Calculations on Sn2AuSb2 (Aea2) (periodic 1/1 multilayer) with r2SCAN+rVV10 (remark: doubtful: it includes the strain energy of another functional's geometry) yield a formation enthalpy of 0.1 eV per atom.

Calculations on BiMg2Li2As (Pmm2) (periodic 3/3 multilayer) with PET-OMat-S (machine-learned potential) yield a formation enthalpy of -0.5 eV per atom.

Calculations on Au2Cu2In3Sn (Pmm2) with PBE yield a formation enthalpy of -0.1 eV per atom.

Calculations on Al2GaP2As (Imm2) with PET-MAD-S 1.6 (machine-learned potential) yield a formation enthalpy of -0.6 eV per atom.

Calculations on ordered CdSnS0.5SeTe0.5 (Pmm2) (periodic 2/2 multilayer) with PBEsol yield a formation enthalpy of -0.4 eV per atom.

Calculations on HfZrPd2Sn2 (P-4m2) (1 + 1 superlattice) with PET-OMat-S (machine-learned potential) yield a formation enthalpy of -0.8 eV per atom.

With AM05, we obtain for YScIn (P3m1) (2 + 2 superlattice) (remark: doubtful: it includes the strain energy of another functional's geometry) a formation enthalpy of -0.4 eV per atom.

With PBE, we obtain for SnPbSTe (Pmm2) a formation enthalpy of -0.3 eV per atom.

With PBEsol, we obtain for PtNiCo2Fe2 (P4mm) (periodic 1/1 multilayer) a formation enthalpy of 0.0 eV per atom.

With PBE, we obtain for Pt2LaGeSi (P4/nmm) a formation enthalpy of -1.0 eV per atom.

With PBEsol, we obtain for Na2O (Pn-3m) a formation enthalpy of -1.0 eV per atom. As measured, Na2O (anti-fluorite, Fm-3m) has a formation enthalpy of -99.4 kcal/mol, or -1.44 eV/atom (298 K).

With PBEsol, we obtain for ordered LiAlPI0.5Br0.5 (P3m1) (periodic 1/1 multilayer) a formation enthalpy of -0.2 eV per atom.